Simulation summary

DFT-LDA predicts that MoSeTe [P-3m1] has an average electron effective mass of 0.52 mₑ.
DFT (PBEsol) gives In2GaAlO6 [R3] an average electron effective mass of 0.22 mₑ.
revTPSS gives zinc-blende scandium nitride (remark: doubtful) an average electron effective mass of 0.79 mₑ.
r2SCAN+D3(BJ) gives a sheet of HfSSe [C2/m] (2-layer) an average electron effective mass of 0.37 mₑ.
r2SCAN+rVV10 gives Sn3SSe5 [Cm] an average electron effective mass of 0.34 mₑ.
r2SCAN meta-GGA predicts that Ag4Br3Cl [P-43m] has an average electron effective mass of 0.26 mₑ.
PBE+D4 predicts that ordered Ga2Se0.5S2.5 [P1] has an average electron effective mass of 0.21 mₑ.
PW91 predicts that SnPtS4 (tin platinum sulfide) [P2/m] has an average electron effective mass of 0.48 mₑ.
DFT (PBEsol) gives Al3Ga2InAs2P4 [P1] (remark: doubtful) an average electron effective mass of 0.35 mₑ.
DFT (PBEsol) gives Mg3Cd3Zn6Se11S [P31m] an average electron effective mass of 0.10 mₑ.
PBEsol+D3 predicts that a sheet of β-InSe [P63/mmc] (3 layers) has an average electron effective mass of 0.14 mₑ.
DFT-LDA predicts that a sheet of Janus SnSSe [P3m1] (4 layers) has an average electron effective mass of 0.35 mₑ.
DFT (PBEsol) predicts that Sb2NbAsO10 [Amm2] has an average electron effective mass of 0.47 mₑ.
DFT (PBEsol) gives Y3In2Ga3N8 (yttrium indium gallium nitride) [Cm] an average electron effective mass of 0.16 mₑ.
DFT (PBE) gives K2La2ZrSn3O12 [I4mm] an average electron effective mass of 0.38 mₑ.
mBJ predicts that GaInSc4Y6N12 [C2/m] has an average electron effective mass of 0.42 mₑ.
PBE+rVV10L predicts that ordered In0.5Al0.125Ga0.375S0.5Se0.5 [Pm] has an average electron effective mass of 0.13 mₑ.
PBE+D3(BJ) gives antimony trisulfide (Sb2S3) [Pnma] an average electron effective mass of 0.52 mₑ.
revPBE gives InLiRbCsCl6 [F-43m] an average electron effective mass of 0.50 mₑ.
PBE+D3 predicts that indium oxychloride (InOCl) [Pmmn] has an average electron effective mass of 0.32 mₑ.
DFT (PBEsol) gives Ga3AsPN [P21] an average electron effective mass of 0.11 mₑ.
r2SCAN meta-GGA predicts that a sheet of ordered AlTe0.5Se0.25S0.25 has an average electron effective mass of 0.45 mₑ.
DFT-LDA predicts that ordered HfGe0.5Si0.5O4 [C2/m] has an average electron effective mass of 0.42 mₑ.
PBE+D3(BJ) predicts that 2H-SnS2 [P-3m1] has an average electron effective mass of 0.39 mₑ.